First-principles data

formula  system  functional  remark  mean bond length of OH bound to 2 cations (at the polarization's negative face) [Å]  mean Bader charge of OH bound to 2 cations (at the polarization's negative face) [e]  mean bond length of H2O bound to 1 cation (at the polarization's negative face) [Å]  mean Bader charge of H2O bound to 1 cation (at the polarization's negative face) [e]
polar o-phase (Pca21) Hf0.5Zr0.5O2 (001) film with 6 layers of metal ions and vacuum on both sides  c is the polar axis, cation planes alternate between Hf and Zr, top and bottom surfaces each gain 2 H2O per cell (26 Å²), face names follow the as-cut polarization  r2SCAN+rVV10  not checked against measurements; the film left that phase as it relaxed, and what it became depends on the search  2.10  -0.66  2.21  -0.01